Calculated properties

Q: What does transition-state theory on HSE06-D3(BJ)//r2SCAN+rVV10 give for the reaction O-H* + (O)2TaCl3* → (O)3TaCl2* + HCl (later ligand exchange; following O-H* + TaCl5 → O-TaCl4* + HCl and then O-H* + O-TaCl4* → (O)2TaCl3* + HCl; the grafted Ta is bonded to two O of the surface) on amorphous SiO2 with 4.1 OH groups per square nanometer (cell cross-section 1.45 nm² parallel to the surface) (remark: r2SCAN+rVV10 missed its lab check on barriers; may be largely strain; one patch of a glass that a learned potential made)?
A: The log10 of the rate constant in s⁻¹ at 100 °C is -2.5, the log10 of the rate constant in s⁻¹ at 200 °C is 0.6, the log10 of the rate constant in s⁻¹ at 300 °C is 2.6 and the log10 of the rate constant in s⁻¹ at 400 °C is 4.0.

Task: estimate the transition-state theory on HSE06-D3(BJ)//r2SCAN+rVV10 result for the reaction H* + H* → H2(g) (recombinative desorption) at the two atoms of one dimer (Si-H and Sn-H) on otherwise adsorbate-free Si(001)-(2×1) (cell cross-section 2.36 nm² parallel to the surface) (remark: r2SCAN+rVV10 missed its lab check on barriers; the surface rearranged as it relaxed).
Answer: log10 of the rate constant in s⁻¹ at 400 °C 1.9, log10 of the rate constant in s⁻¹ at 600 °C 4.5, log10 of the rate constant in s⁻¹ at 800 °C 6.2 and log10 of the rate constant in s⁻¹ at 1000 °C 7.4